Computed values

Zn8Ti12N9 in P-3, trigonal / r2SCAN meta-GGA / atomic volume: 11.7 A^3/atom
1T-hafnium(IV) telluride / r²SCAN+D4 / atomic volume: 31.5 A^3/atom
Y4Hf3N8 in P4_132, cubic / HSE06 hybrid DFT / atomic volume: 14.0 A^3/atom
Ti33N40 in P-1, triclinic / r2SCAN meta-GGA / atomic volume: 10.1 A^3/atom
orthorhombic TNSe / r²SCAN+rVV10 / atomic volume: 22.1 A^3/atom
Y2Te3 in R-3m / HSE06+D3 / atomic volume: 32.2 A^3/atom
NaLaZr2O6 in Pmc21 / r2SCAN meta-GGA / atomic volume: 13.4 A^3/atom
Hf12Re5Os4Au5 in P4/mmm, tetragonal / r2SCAN meta-GGA / atomic volume: 17.7 A^3/atom
TlBi4In6GaS18 in Pm, monoclinic / HSE06+D3 / atomic volume: 22.2 A^3/atom
Tl2Sr3O4 in P-3m1, trigonal / r²SCAN+rVV10 / atomic volume: 18.9 A^3/atom
ScHf6TiN10 in Cm / r2SCAN meta-GGA / atomic volume: 11.7 A^3/atom
Ac5Ni6Rh4B10C5 in I4/mmm, tetragonal / r2SCAN meta-GGA / atomic volume: 12.8 A^3/atom